Task: estimate the rMS-RPBEl result for Fe4SnC2Se (P-6m2) (on the lattice of V4SnC2Se).
Answer: magnetization M 0.69 Bohr magnetons per atom

Q: What does DFT-PBEsol give for TaNi (Pm-3m)?
A: The volume is 14.0 Å3/atom.

Task: estimate the SevenNet-l3i5+D3(BJ) (machine-learned potential) result for Nb3TeCl7 (P3m1).
Answer: formation energy from the elements -1.28 eV/atom

Task: estimate the DFT-PBEsol result for Fe2Pt (C2/m).
Answer: volume 12.8 Å3/atom